DFT results

compound  symmetry  method  bulk modulus B [GPa]
Pt3Au6Zn2Hg  Cmm2  PBEsol  174